Computed values

Task: estimate the PBEsol result for rutile-type TiO2 with 2 substitutional Al on the Ti sublattice and 1 vacancy on the O sublattice per 8-formula-unit cell (lowest arrangement found, (110) film strained 50% of the way to the lattice of RuO2, space group Cm, the ideal rutile cell's axes a ≤ b, single domain at 0 K and fixed strain) (remark: the same calculation in r2SCAN+rVV10 missed its lab check; the cell is polar, so this may be a frozen ferroelectric's response; undoped rutile TiO2 comes out much too soft).
Answer: mean static permittivity 52.9, static permittivity normal to the film 30.0, static permittivity along a 30.7, static permittivity along b 30.7 and static permittivity along c 97.2

Q: What does DD-PBE0 give for single hydrogen atom at an oxygen vacancy site in amorphous In-Ga-Zn oxide, cation ratio In:Ga:Zn = 1:3:2 (averaged over sites) (remark: a learned potential made the glass; not checked against measurements; some of its traps are shallow in r2SCAN, and may ionise in a larger cell)?
A: The transition level below conduction band (+1/-1) is 0.11 eV and the transition level below conduction band (+1/-1, after any downhill hop at each charge) is -0.02 eV.

Q: What does r2SCAN+rVV10 give for a free-standing α-Ga2O3(01-12) thin film (corundum, R-3c, 10 cation layers) (indices based on a 5.0 × 5.0 × 13.4 Å unit cell, bare surfaces) (remark: not checked against measurements)?
A: The spacing between cation layers 1 and 2 (counted from the surface, mean of both faces) is 1.378 Å, the spacing between cation layers 2 and 3 (counted from the surface, mean of both faces) is 2.167 Å, the spacing between cation layers 3 and 4 (counted from the surface, mean of both faces) is 1.513 Å, the spacing between cation layers 4 and 5 (counted from the surface, mean of both faces) is 2.103 Å and the spacing between cation layers 5 and 6 (counted from the surface, mean of both faces) is 1.529 Å.

Q: What does HISS give for single hydrogen atom at an oxygen vacancy site in amorphous In-Ga-Zn oxide, cation ratio In:Ga:Zn = 5:1:6 (averaged over sites) (remark: a learned potential made the glass; not checked against measurements; in r2SCAN it would probably ionise first at some sites)?
A: The lowest single-hop barrier (charge +1, from H on metal to a hydroxyl) is 1.38 eV and the lowest single-hop barrier (charge +1, H moves among the metals) is 1.41 eV.

Q: What does RPA@PBEsol//r2SCAN+rVV10 give for adsorbed CO on the distorted bare c-TaN(100) surface (0.65 intact molecules per nm²) (remark: not checked against measurements; the thin slab distorts; the surface is metastable, as it has a lower form; at best metastable, as a reacted form is lower in r2SCAN+rVV10; a bond of the surface opens)?
A: The adsorption energy (negative if bound) is -2.24 eV.

Q: What does r2SCAN give for an O atom (bonded to 1 In, 1 Ga and 2 Zn; 3.75 Å from the defect) at an O vacancy (charge +2; the missing O was bonded to 3 Ga; nearest metals Ga at 1.7 Å, Ga at 2.1 Å, Ga at 2.7 Å, Ga at 2.7 Å and In at 3.3 Å) in amorphous InGaZnO4 (cooled at 3 K/ps) (remark: not checked against measurements; a learned potential made the glass; includes a lasting rearrangement of the glass; without the cell's charged background, about 0.2 eV higher per unit of positive charge; with the core hole its sign may differ)?
A: The initial-state O 1s binding-energy shift (relative to its element's mean in the defect-free film) is 0.28 eV and the initial-state O 1s binding-energy shift (relative to the same atom without the defect) is 0.02 eV.

Task: estimate the ωB97M-V/SMD//B3LYP-D4 result for the aqueous cleavage of the Si-O bond of Si(OCH3)2(CH2CH2CH3)-OCH3 by OH⁻ (3 further explicit waters, etchant at 1 mol/L, associative path) (remark: this method missed its lab check).
Answer: Gibbs energy barrier at 25 °C (largest rise from the reactants or any minimum reached first) 78.5 kJ/mol, log10 of the Eyring rate per bond in s⁻¹ (25 °C, 1 mol/L of etchant) -1.0 and log10 of the second-order Eyring rate constant per bond in L mol⁻¹ s⁻¹ (25 °C, dilute limit) -1.0

Q: What does HSE06 on r2SCAN geometries give for an H on metal at an O vacancy holding two H (charge +2) in amorphous mixed oxide of indium, gallium and zinc in the atomic proportions 10:1:1 (remark: such values missed their lab check, which had only other elements; a learned potential made the glass)?
A: The size of the quadrupole coupling C_Q of ²H (mean over 4 sites) is 0.044 MHz, the size of the quadrupole coupling C_Q of ²H (lowest of 4 sites) is 0.023 MHz, the size of the quadrupole coupling C_Q of ²H (highest of 4 sites) is 0.068 MHz and the scatter (1σ) of the size of the quadrupole coupling C_Q of ²H (over 4 sites) is 0.020 MHz.

Q: What does transition-state theory on r2SCAN+rVV10 give for the reaction pyrrole → C4H4N* + H* (by C-H scission) on bare Cu(111) (0.88 nm² cell, gas at 10 Pa) (remark: this method missed its lab check on sticking probabilities; assumes that the H is carried off; with estimated vibrations)?
A: The log10 of the net rate per site in s⁻¹, ignoring competing reactions (150 °C) is -3.7, the log10 of the net rate per site in s⁻¹, ignoring competing reactions (250 °C) is -2.8, the log10 of the net rate per site in s⁻¹, ignoring competing reactions (350 °C) is -2.2 and the log10 of the net rate per site in s⁻¹, ignoring competing reactions (450 °C) is -1.7.

Task: estimate the r2SCAN result for an O atom (bonded to 1 In, 1 Ga and 1 Zn; 3.79 Å from the defect) at an O vacancy (charge +2; the missing O was bonded to 2 In and 1 Zn; nearest metals In at 2.3 Å, In at 2.6 Å, Zn at 2.8 Å, Ga at 2.9 Å and Ga at 3.4 Å) in amorphous In-Ga-Zn oxide (In:Ga:Zn = 3:2:1) (remark: such values missed their lab check; a learned potential made the glass).
Answer: quadrupole coupling C_Q of ¹⁷O -3.54 MHz and field-gradient asymmetry η 0.57

Task: estimate the ωB97M-V//r2SCAN+rVV10 result for the reaction O-H* + Hf(NEt2)4 → O-Hf(NEt2)3* + HNEt2 (first ligand exchange) on hydroxylated α-cristobalite SiO2(101) with 4.9 single silanols per nm² (1.63 nm² supercell) (remark: not checked against measurements; other bonds change too).
Answer: reaction energy (from the separated reactants to the separated products) -2.91 eV

Task: estimate the r2SCAN result for a Zn atom (bonded to 5 O; 2.66 Å from the defect) at interstitial H (charge +1; as a hydroxyl; nearest metals Zn at 2.5 Å, Zn at 2.7 Å, In at 2.7 Å, Zn at 2.7 Å and Ga at 2.8 Å) in amorphous mixed oxide of indium, gallium and zinc in the atomic proportions 1:3:6 (remark: such values missed their lab check; a learned potential made the glass; includes a lasting rearrangement of the glass).
Answer: quadrupole coupling C_Q of ⁶⁷Zn -26.0 MHz and field-gradient asymmetry η 0.40

Q: What does B2GP-PLYP-D3(BJ)//ωB97X-D3(BJ) give for the splitting of a free MgH(OH) molecule into neutral Mg(OH) and H fragments (remark: not checked against measurements)?
A: The bond dissociation energy at 0 K is 2.86 eV.

Task: estimate the RPBE result for off-center B on the Nb site in NbSi2 in P6222, no. 180 (remark: not checked against measurements).
Answer: formation energy relative to that of B's most stable site (extreme Nb-rich limit, where a native defect costs no energy) 5.37 eV, formation energy relative to that of B's most stable site (extreme Si-rich limit, where a native defect costs no energy) 0.61 eV and formation energy relative to that of B's most stable site (chemical potentials midway between their two extremes) 2.70 eV

Task: estimate the ωB97M-V//ωB97X-D3(BJ) result for the reactant complex of the gas-phase oxidative addition CoCp(CO) + CH3CH2I → Co(C2H5)CpI(CO) (on the triplet surface) (remark: not checked against measurements).
Answer: enthalpy at 298 K relative to the separated reactants -30.9 kJ/mol

Q: What does r2SCAN+rVV10//rev-vdW-DF2 give for the elementary step Si2Cl6* → SiCl2SiCl3* + Cl* on the Si-terminated (011) surface of IrSi (axes b < a < c) (remark: the same calculation in rev-vdW-DF2 missed its lab check)?
A: The activation barrier from the adsorbed reactant is 0.74 eV and the energy of the transition state relative to the gas-phase reactant is 0.08 eV.

Q: What does r2SCAN+rVV10 + transition-state theory with a kT/h prefactor give for a near-interface N dangling bond with two Si back bonds for Si3N4 on polar-oriented GaN (2.7 Å into the amorphous Si3N4 from interface 1, the Ga face, (0001), of GaN against Si3N4, total charge 0, reaction: N• + H2 → N-H + H) (remark: one path at one site in one model; the released atom ends up bonded, not free; not checked against measurements)?
A: The log10 of the zero-point-corrected forward rate per second (at 125 °C) is 10.1, the log10 of the zero-point-corrected forward rate per second (at 400 °C) is 11.5, the log10 of the zero-point-corrected reverse rate per second (at 125 °C) is -7.3 and the log10 of the zero-point-corrected reverse rate per second (at 400 °C) is 1.2.

Q: What does harmonic transition-state theory on r2SCAN+rVV10//rev-vdW-DF2 give for the surface reaction CCHCH2CHCCH2CH2CO* + O* ⟶ CCHCH2CHCCHCH2CO* + OH* on the Ir(111) slab (remark: the same calculation in rev-vdW-DF2 missed its lab check on barriers)?
A: The log10 of the forward rate constant in s⁻¹ (200 °C, per site at unit coverages) is 0.3, the log10 of the forward rate constant in s⁻¹ (300 °C, per site at unit coverages) is 2.6, the log10 of the forward rate constant in s⁻¹ (400 °C, per site at unit coverages) is 4.2 and the log10 of the backward rate constant in s⁻¹ (300 °C, per site at unit coverages) is 3.2.

Q: What does rev-vdW-DF2 give for the CCHCC/Ru(10-11) adsorption system?
A: The shortest bond from adsorbate C to surface Ru is 1.95 Å, the longest C-C bond length within the adsorbate is 1.45 Å and the C-H bond length within the adsorbate is 1.09 Å.

Q: What does r2SCAN+rVV10 give for vacancy-compensated Mg-doped wurtzite Al0.67Sc0.33N (Mg on 6.25% of cation sites, vacancies on 2.08% of N sites) (stress-free, Al29Sc16Mg3N47 SQS supercell, one configuration)?
A: The density is 3.310 g/cm³, the effective polar phonon frequency (perpendicular to c) is 597 cm-1 and the effective polar phonon frequency (along c) is 476 cm-1.

Task: estimate the r2SCAN+rVV10 result for a free-standing (110) slab of tetragonal (P42/nmc) HfO2 with 6 cation layers (3.6 × 3.6 × 5.2 Å cell setting, -1.5% equibiaxial strain, adsorbate-free) (remark: not checked against measurements; it may have no barrier to the lower form; only metastable; the k-mesh can miss a band edge).
Answer: electron affinity (from the bulk band edge, mean of both faces) 3.30 eV

Q: What does HSE06 on r2SCAN+rVV10 geometries give for polar orthorhombic (Pca21) HfO2 with Ce on 6.25% of the cation sites ((111) film under -1% biaxial strain, one quasirandom Hf30Ce2O64 supercell, lowest of the unconstrained polarization-reversal paths found, 32 f.u. reversed)?
A: The calculated band gap (at the transition state) is 4.1 eV.

Task: estimate the r2SCAN+rVV10 result for a pseudomorphic Pd overlayer on Al(100) (2 ML thick).
Answer: work function 5.13 eV, shortest distance from the first layer to substrate Al 2.53 Å, magnitude of the top layer's Hirshfeld spin moment per atom 0.00 μB and top layer's d-band centre relative to the Fermi level -1.54 eV

Task: estimate the PBEsol result for an open-type step running in the [11-2] direction on the (111) facet with nitrogen termination of TiN in Fm-3m, no. 225 (unreconstructed, one layer high, from the vicinal (375) surface with terraces 7.4 Å wide, second lowest-energy edge termination in PBEsol at midway chemical potentials, whose least coordinated atom is N with 2 neighbours, stoichiometric).
Answer: number of missing neighbours per period (within 2.53 Å, beyond the terraces') 2, step period 5.16 Å and step height 2.43 Å

Q: What does ωB97M-V//PBE0-D3(BJ) give for the gas-phase reaction BH2OH → BHO + H2 (remark: this method missed its lab check on main-group barriers)?
A: The activation enthalpy at 298 K (one step) is 234.2 kJ/mol.

Q: What does r2SCAN give for sphalerite-structure GaN:(Sr,Sn) with 8.33 at.% Sr and 8.33 at.% Sn relative to all cations (stress-free, Ga40Sr4Sn4N48 SQS supercell, one configuration) (remark: not checked against measurements)?
A: The energy relative to the wurtzite phase is 16.5 meV per formula unit.

Task: estimate the HSE06 on r2SCAN geometries result for an O atom (bonded to 4 Zn at 1.92 to 2.01 Å) in amorphous mixed oxide of indium, gallium and zinc in the atomic proportions 1:1:4 (melt-quench model no. 2, without defects) (remark: such values missed their lab check; a learned potential made the glass).
Answer: quadrupole coupling C_Q of ¹⁷O 3.13 MHz

Task: estimate the ωB97M-V//r2SCAN+rVV10 result for the reaction Y* + 3 F* + 2 Hacac(g) → Y vacancy + YF(acac)2(g) + 2 HF(g) at a top Y atom (originally bonded to 3 O and 3 F) on fluorine-terminated bixbyite-type Y2O3(111) with a F surface density of 3.1 nm⁻² (1.94 nm² supercell) (remark: r2SCAN+rVV10 missed its lab check on which materials etch).
Answer: overall reaction energy per atom removed 7.65 eV

Q: What does HSE06-D3(BJ)//r2SCAN+rVV10 with a ωB97M-V cluster correction give for the reaction GeH4(g) + Cl* → H* + GeH3Cl(g) (exchange with a surface group; the two bonds swap partners) at a surface Si atom on Si(111):Cl (1.15 nm² supercell) (remark: not checked against measurements)?
A: The activation barrier (from the adsorbed state) is 2.35 eV, the transition-state energy (relative to the separated reactants) is 2.18 eV, the reverse barrier (from the adsorbed products) is 2.23 eV and the overall barrier (largest rise from any state to a later one, desorption included) is 2.35 eV.

Task: estimate the r2SCAN+rVV10 result for wurtzite AlN with 8.33% Mg and 8.33% Zr on the cation sublattice (stress-free, Al40Mg4Zr4N48 SQS supercell, one configuration).
Answer: mean Bader charge of Al 2.50 e, mean Bader charge of Mg 1.69 e, mean Bader charge of Zr 2.29 e and mean Bader charge of N -2.41 e

Q: What does r2SCAN give for an In atom (bonded to 6 O; 3.93 Å from the defect) at an O vacancy holding one H (charge +1; as H on metal; the missing O was bonded to 3 In and 1 Zn; nearest metals Zn at 2.0 Å, In at 2.2 Å, In at 2.2 Å, In at 2.7 Å and Zn at 3.3 Å) in amorphous In-Zn-O with In:Zn = 1:1 (remark: such values missed their lab check, which had only other elements; a learned potential made the glass)?
A: The quadrupole coupling C_Q of ¹¹⁵In is -174 MHz and the field-gradient asymmetry η is 0.20.

Task: estimate the rev-vdW-DF2 result for Au_ads on the Se surface of free-standing monolayer 2H-MoSSe (Janus) (remark: not checked against measurements).
Answer: binding energy of the free neutral atom to the sheet (positive if bound) 0.91 eV